Simulation summary

When the band of the antisymmetric Si-N stretch of NH bonded to two Si (3 modes per cell) at the reacting site before the step N-H* + HfI4 → N-HfI3* + HI on β-Si3N4(0001) covered with NH2 (6.0 nm⁻²) and NH (6.0 nm⁻²) (1.5 nm² cell) is calculated with r2SCAN+rVV10 (remark: such values missed their lab check in r2SCAN+rVV10; less sure, as it couples to atoms that were held), the harmonic wave number of the lowest-energy mode in the band is 944 cm^-1, the harmonic wavenumber of the highest mode in the band is 957 cm^-1, the harmonic frequency (E ⊥ surface) is 946 cm^-1 and the ν̃_harm for in-plane polarised light is 951 cm^-1.
We ran r2SCAN+rVV10//rev-vdW-DF2 on the reaction Ru(cod)(CO)3* → Ru(CO)3* + cod* on Ru(0001) precovered with 10.1 H per nm² (1.59 nm² cell, cod: 1,5-cyclooctadiene) (remark: the same calculation in rev-vdW-DF2 missed its lab check on clean surfaces' barriers; the search may have missed a lower arrangement of the layer; only an estimate, as no saddle converged) and found that its energy of the activated complex relative to the reactant in the gas phase is -1.40 eV and its TS energy shift, covered minus clean surface, gas-referenced is 1.17 eV.
We ran r2SCAN ΔSCF on r2SCAN+rVV10 geometries on a surface Si atom (bonded to Si and 2 Ge, and to C of the adsorbate; 0.5 Å below the adsorbate-free surface's top heavy atom) beside intact adsorbed hexafluorobutadiene on pristine Si0.5Ge0.5(100) with buckled dimers in a p(2×2) arrangement (coverage 0.82 per nm²) (remark: its lab check passed, but had no case like this; one random arrangement of the alloy) and found that its BE(Si 2p3/2) relative to E_vac of the surface prior to adsorption (single-line experimental calibration) is 104.33 eV, its Si 2p3/2 binding energy shift relative to the substrate peak is 0.12 eV, its initial-state term of ΔE_B(Si 2p3/2) relative to the substrate line is -0.09 eV and its final-state component of the Si 2p3/2 CLS (referenced to the substrate line) is 0.21 eV.
We ran optB88-vdW on rev-vdW-DF2 geometries on an ordered monolayer of the thiol C18H38S (R-SH → RS* + ½ H2, R = octadecyl) on pristine (110) facet of Cu (3.72 molecules per nm², 1 per cell) (remark: not checked against measurements; without the metal adatoms that real thiolates bind; a thicker slab binds a little more weakly) and found that its energy of reaction per attached molecule starting from the unfunctionalised substrate and the gas (negative if downhill) is -3.51 eV.
When XeF2 on Si(100)-(2×1) bearing a NH2–H pair on every dimer in the same-side (non-alternating) arrangement along the row (coverage 0.85 per nm², reacted: split into Xe (unbound) and 2 × F (on Si), 2 Xe-F bonds opened) is calculated with HSE06-D3//r2SCAN+rVV10 (remark: not checked against measurements; other products may be lower), the reactive adsorption energy from the gas (negative if exothermic) is -6.95 eV.
When a single Cl atom with free-standing graphene containing a 21.8° tilt boundary of 5- and 7-membered rings is calculated with HSE06-D3(BJ) on r2SCAN+rVV10 geometries (remark: r2SCAN+rVV10 missed the one such barrier measured; bonds of the sheet break open; a lower site may be missing; the atom probably desorbs more easily than it passes; partly strain, at r2SCAN+rVV10's lattice constant), the E_a for sheet penetration from the landing site is 8.65 eV.
When a Li dopant on a Ga site next to a Cl dopant on an O site in monoclinic gallium(III) oxide (charge +1, spin 1, on the Ga site with 4 O at a mean 1.84 Å and the O site with 3 Ga at a mean 1.91 Å, about Cs symmetry, nucleus: Ga with 4 O at 1.82 to 1.89 Å, 1.89 Å from the atom with the most spin, mean of 2 alike) is calculated with r2SCAN on HSE06 geometries (remark: the sign means little, as η is near 1), the e²qQ/h for ⁶⁹Ga is -22.7 MHz.
We ran LC-ωPBE-D3(BJ)/SMD//B3LYP-D4 on the aqueous cleavage of the Si-Si bond of SiH2(SiH3)-SiH3 (a cluster model of silicon) by water (4 further explicit waters, in pure water, direct path with no adduct) (remark: this method missed its lab check; the change with temperature is unreliable) and found that its lg(k/s⁻¹) per bond from Eyring theory in pure H2O at 80 °C is -8.6 and its lg(k/s⁻¹) per bond from Eyring theory in pure H2O at 160 °C is -6.2.
We ran B2GP-PLYP-D3(BJ)//ωB97X-D3(BJ) on the gas-phase dissociative ionization e⁻ + HfF3(NMe2) → HfF3 + NMe2⁺ (rearranged) + 2 e⁻ (remark: not checked against measurements) and found that its E_th (thermochemical, 0 K) is 9.93 eV.
When an O atom (bonded to 4 In at 2.09 to 2.32 Å) in glassy In2O3 (defect-free, quenched sample 6) is calculated with r2SCAN with semicore states (remark: such values missed their lab check; a learned potential made the glass), the ¹⁷O quadrupole coupling constant (C_Q) is 5.06 MHz.
We ran harmonic transition-state theory on RPBE//rev-vdW-DF2 on SiH3CH3(ads) → CH3(ads) + SiH3(ads) on the Si-terminated (111) surface of NiSi2 at a CH2CHCH2 precoverage of 5.2 nm⁻² (1.15 nm² cell) (remark: the layer has a lower arrangement that the search missed; the barrier may be too high, as the path starts above the reactants' lowest state; the layer rearranges into a higher form than its reference, and a lower one may exist; the search may have missed a lower arrangement of the layer) and found that its log10(reaction probability per collision from the gas) at 300 °C, site blocking by the layer ignored is -41.8.
When the reaction Si4H10(g) → Si2H5* + Si2H5* (dissociative adsorption; Si2H5 goes to the Ge rest atom and Si2H5 to the Ge adatom) at an adatom and the nearest rest atom (bare Ge and bare Ge) on clean germanium (111) surface with a 2×2 array of adatoms (1.66 nm² cell) is calculated with r2SCAN+rVV10, the zero-point vibrational energy (ZPVE) correction to the barrier height, measured from the adsorbed state is -0.03 eV, the zero-point energy correction to the transition-state energy relative to the separated reactants is -0.04 eV, the ZPE correction to the adsorption energy of the unreacted adsorbed state is 0.00 eV and the ΔE_ZPE of the product state, referenced to the separated reactants is 0.02 eV.
When Be on B's site in h-BN in P63/mmc (net spin 1 μB at charge 0 and 0 μB at charge -1) is calculated with r2SCAN (remark: such values missed their lab check), the emission linewidth at 0 K for electron capture by the 0 charge state is 0.37 eV.
We ran r2SCAN on HSE06 geometries on an O interstitial next to a Zr dopant on a La site in hexagonal lanthana in P-3m1 (charge +2, spin 1/2, about C1 symmetry, nucleus: O with 4 La at 2.37 to 2.40 Å, 2.76 Å from the atom with the most spin) (remark: in a test radical the isotropic part was over 25% off the all-electron value) and found that its ¹⁷O A_iso is -8.07 MHz and its ¹⁷O anisotropic HFCC A_aniso (A∥ = A_iso + 2A_aniso) is -7.69 MHz.
When Ge-substituted 2H-WS2 (P63/mmc, 2.08% of S replaced, N_Ge = 7.7×10²⁰ cm⁻³) (bulk layered crystal, periodic array of neutral dopants, at the undoped r2SCAN+rVV10 lattice, site symmetry 3m, no spin-orbit coupling) is calculated with TASK on r2SCAN+rVV10 geometries (remark: not checked against measurements; another form is close in energy, and other methods may prefer it), the Ge-projected weight of the conduction-band edge is 0.8 % and the minority-spin CBM minus majority-spin CBM is 0.040 eV.
We ran PBEsol on r2SCAN geometries on Ti diffusion by exchange with a vacancy in tantalum hemicarbide (Ta2C) in P-3m1 (on Ta's site, paired with a vacancy of Ta, rich limits set by the pure elements or spontaneous vacancies, ignoring other compounds) (remark: the same calculation in r2SCAN missed its lab check; diffusion in real samples may be far faster) and found that its E_a for diffusion, equilibrium c_v, Ta-rich is 8.90 eV and its E_a for diffusion, equilibrium c_v, C-rich is 7.90 eV.
When the reaction SiF2CH3* → CH3* + SiF2* on Ni/Si-terminated NiSi(010) (axes b < a < c) is calculated with harmonic transition-state theory on rev-vdW-DF2 (remark: this method missed its lab check on barriers), the log10 of the forward rate constant in s⁻¹ at 200 °C is 3.2, the log10 of the forward rate constant in s⁻¹ at 300 °C is 4.7, the log10 of the forward rate constant in s⁻¹ at 400 °C is 5.8 and the base-10 logarithm of the per-site reverse rate constant in s⁻¹ at 300 °C and unit coverages is 2.0.
We ran PBEsol ΔSCF on HSE06 geometries on an O atom (bonded to 3 Al at 1.76 to 1.94 Å; 5.4 Å from the defect's centre; 2.9 Å into the amorphous Al2O3 from the interface at the Si face (0001) of 4H-SiC) at interstitial H (charge +1; 4.0 Å into the amorphous Al2O3 from the interface at the Si face (0001) of 4H-SiC) in a stack of Al2O3 on (0001) 4H-SiC (remark: atoms' shifts narrowly missed their lab check; one small model of the interface) and found that its XPS binding-energy shift of O 1s from the same atom's defect-free value is 0.29 eV, its O 1s chemical shift due to initial-state effects, relative to the same atom in the defect-free system is 0.30 eV and its final-state relaxation contribution to the O 1s BE shift vs. the same atom with no defect is -0.01 eV.
When Sb/Au(111) (single adatom, B step, triangular microfacet) is calculated with transition-state theory on r2SCAN+rVV10 (remark: this method missed its lab check on barriers), the on-terrace surface-diffusion hopping rate per path at 25 °C is 1.4e+10 s⁻¹ and the on-terrace surface-diffusion hopping rate per path at 100 °C is 3.9e+10 s⁻¹.
We ran LAK on r2SCAN geometries on an In atom (bonded to 6 O; to 5 O without the defect; 3.92 Å from the defect) at an O vacancy holding one H (charge -1; as H on metal; the missing O was bonded to 1 In, 2 Ga and 1 Zn; nearest metals Ga at 1.6 Å, Ga at 1.8 Å, Zn at 2.5 Å, In at 2.8 Å and Ga at 3.3 Å) in amorphous In-Ga-Zn oxide (In:Ga:Zn = 2:3:1) (remark: such values missed their lab check, which had only other elements; a learned potential made the glass; metals trap two of the electrons, and in HSE06 such forms are almost never as stable as charge +1) and found that its QCC C_Q for In-115 is -197 MHz.
We ran RPBE on r2SCAN geometries on interstitial Fe in Ni3Si in Pm-3m (remark: not checked against measurements; it pushes an atom of Ni off its site) and found that its solution energy of Fe relative to bulk Fe is 3.62 eV.
When a Ga atom (bonded to 4 O; 2.64 Å from the defect) at interstitial H (charge -1; as a hydroxyl; nearest metals Ga at 2.4 Å, Ga at 2.6 Å, Zn at 2.7 Å, Ga at 3.0 Å and Ga at 3.2 Å) in amorphous Ga-Zn oxide (Ga:Zn = 5:1) is calculated with HSE06 on r2SCAN geometries (remark: such values missed their lab check; a learned potential made the glass; metals trap two of the electrons; includes a lasting rearrangement of the glass; the sign means little, as η is near 1), the ⁷¹Ga QCC (C_Q) is -12.3 MHz.
When InP (F-43m) at 6.25% Sb occupancy of the P site (1.2×10²¹ Sb atoms per cm³) (periodic array of neutral dopants, at the undoped r2SCAN+rVV10 lattice, no spin-orbit coupling) is calculated with HSE06 on r2SCAN geometries (remark: not checked against measurements), the change in VBM energy due to doping, with the host atom cores as reference is 0.127 eV, the VBM spectral weight is 92 %, the Sb contribution to the valence band maximum is 14 %, the change in CBM energy due to doping, with the host atom cores as reference is 0.070 eV, the remaining spectral weight at the bottom of the conduction band is 94 % and the Sb-projected weight of the conduction-band edge is 1.9 %.
When the reaction CH2NH2* → CH2NH* + H* on Al-terminated D023-ZrAl3(110) is calculated with rev-vdW-DF2, the TS N···H distance (bond cleavage) is 1.46 Å, the magnitude of the imaginary vibrational wavenumber at the saddle point, slab kept rigid is 1207 cm^-1, the q_Bader(ads) at the TS is -1.51 e and the ZPE correction to the forward barrier is -0.22 eV.
When an O vacancy next to a Hf vacancy in monoclinic hafnia (on the O site with 3 Hf neighbours at a mean 2.08 Å, net spin 0 μB at charge -2 and 1 μB at charge -3, in a metastable form at charge -2) is calculated with HSE06 (remark: such energies were too low in their lab check), the vertical defect-to-conduction-band transition energy, initial charge -3 is 1.94 eV.
We ran r2SCAN + T-matrix on a Pd dopant on a Mg site in B1 magnesium oxide (neutral, 2 unpaired electrons) (remark: not checked against measurements; leaves out scattering by the defect's spin or reorientation) and found that its ν_res, lowest resonant scattering frequency of phonons, sharp or broad, from phase shifts is 5.0 THz.
We ran optB88-vdW//rev-vdW-DF2 on CH3O adsorbed on Ir(100) (1.19 nm² cell) (remark: at best metastable in rev-vdW-DF2; a forced packing, past saturation) and found that its mean formation energy per adsorbate at 11.8 per nm², referenced to CH4(g), H2O(g) and H2(g) is 1.59 eV.
We ran PBEsol on r2SCAN geometries on Sb diffusion by exchange with a vacancy in RuTi in Pm-3m (on Ti's site, paired with a vacancy of Ti) (remark: not checked against measurements) and found that its vacancy–solute binding energy, positive for attraction is 0.26 eV.
We ran harmonic transition-state theory on r2SCAN+rVV10//rev-vdW-DF2 on the reaction Hf(CH3)(Cp)* → Hf(Cp)* + CH3* on Hf/N-terminated HfN(100) (remark: the same calculation in rev-vdW-DF2 missed its lab check on barriers) and found that its log10 of the forward rate constant in s⁻¹ at 200 °C is -0.3, its log10 of the forward rate constant in s⁻¹ at 300 °C is 2.0, its log10 of the forward rate constant in s⁻¹ at 400 °C is 3.6 and its base-10 logarithm of the per-site reverse rate constant in s⁻¹ at 300 °C and unit coverages is 7.2.
We ran r2SCAN on a Be dopant on a Si site next to a B dopant on a Si site in 4H-silicon carbide in P63mc (in its lowest form at each charge) (remark: the pair may not be bound; not checked against measurements) and found that its relaxation volume in charge state -2 with the Fermi level at the valence band maximum is -6.0 Å^3, its relaxation volume in charge state -2 with the Fermi level at the conduction band minimum is -6.7 Å^3, its dE_f/dε_∥ ((001) biaxial strain, tension positive, charge state -2, E_F = E_VBM) is 224 meV/%, its strain derivative of the defect formation energy for uniaxial stress along [100] (tensile strain positive), charge state -2, E_F at the VBM, minimum over defect orientations is 80 meV/% and its formation energy change per unit tensile strain under [100] uniaxial stress, highest value over orientations, q = -2, E_F at the valence band maximum is 96 meV/%.
We ran RPBE on rescaled r2SCAN geometries on an extra He atom in amorphous Ti35Si22N43 (mean over cells, without zero-point energy) (remark: not checked against measurements; for H in metallic glasses such barriers are mostly above the measured ones; a learned potential made the glass) and found that its apparent activation energy of He permeation per atom, gas-phase reference is 2.80 eV.
When an O vacancy next to a N dopant on an O site in tetragonal tin monoxide (charge +1) is calculated with r2SCAN, the mean Bader charge per atom for 2 Sn atoms lying 5.6 Å from the defect center is 1.31 e.